Computed values

According to r²SCAN+rVV10, orthorhombic Ca1 Pt1 Sr2 (#63) has an atomic volume of 35.1 Å³ per atom.